DFT results

MgAgAu2 in I4/mmm | r2SCAN | plasma energy ħω_p along a: 8.7 eV | Drude plasma energy ħω_p in the c direction: 8.5 eV